compound  symmetry  system  theory  remark  result
triclinic C10H22MgN4O16P4  No. 2  pressure: 8 GPa  r2SCANh  -  computed minimum vertical band gap 5.292 eV
Co4PtNi  P-6m2  -  LDA  -  volume per atom 11 A^3/atom
hexagonal CaMgGe  No. 189  +1.6% [0001] uniaxial strain  PBEsol  -  volume per atom 23 A^3/atom
tetragonal IrNi5Cu4  No. 123  -  PBEsol  -  formation energy 0.0 eV/atom
C10H10Cl2HgN6O2  P-1  at 6 GPa  r2SCAN+D3(BJ)  without LO-TO splitting  ω_max(Γ) 3510 cm-1
orthorhombic Pb2HgSSe2  No. 36  -  MACE-MPA-0 (machine-learned potential)  -  Voigt–Reuss–Hill shear modulus 13.16 GPa; VRH-averaged elastic modulus E 32.72 GPa; isotropic Poisson ratio (VRH) 0.243; longitudinal wave velocity of the polycrystalline aggregate 2.254 km s⁻¹; transverse sound velocity vt of the polycrystalline aggregate 1.312 km s⁻¹; Debye characteristic temperature from elastic data 140.8 K
ScO2  Fm-3m  -  HSE06  -  volume per atom 11 A^3/atom
Pt4AgPdGe2  Cm  -  HSE06  -  DOS near EF (about ±0.2 eV) 0.289 states/eV per atom
orthorhombic Ti6W5Al  No. 71  -  SevenNet-l3i5 (machine-learned potential)  -  Voigt–Reuss–Hill shear modulus 46.55 GPa; VRH-averaged elastic modulus E 129.0 GPa; isotropic Poisson ratio (VRH) 0.385; longitudinal wave velocity of the polycrystalline aggregate 4.839 km s⁻¹; transverse sound velocity vt of the polycrystalline aggregate 2.091 km s⁻¹; Debye characteristic temperature from elastic data 278.9 K
hexagonal HfNbMo2S8  No. 187  -  rev-vdW-DF2  -  formation energy -1.1 eV/atom
rhombohedral GeSi12C  No. 160  -  r2SCAN  -  formation energy 0.1 eV/atom
rhombohedral AgRh7  No. 166  -  r2SCAN  -  volume per atom 14 A^3/atom
ScTiCu  P-62m  -  PBEsol+DMFT  -  largest long-lived d-shell local moment in the paramagnetic state 0.477 Bohr magnetons; largest instantaneous d-shell magnetic moment 1.748 Bohr magnetons; quasiparticle mass enhancement factor m*/mb 1.269
Ti2AlRuN4  P-6m2  -  r2SCAN  -  computed energy gap 0.0 eV
tetragonal Ti8CoZn3  No. 123  +4.5% shear, axes [110] and [001]  r2SCAN  -  magnetic moment 0.0 μB/atom
orthorhombic VRh  No. 65  (001)-plane biaxial strain: -2%  r2SCAN  -  DOS near EF (about ±0.2 eV) 0.541 states/eV per atom; Fermi-surface average of vF 3.110 10⁵ m/s; ΔE vs. the undeformed cell 17.16 meV/atom; average in-plane stress (σxx + σyy)/2 (tensile > 0) -10.28 GPa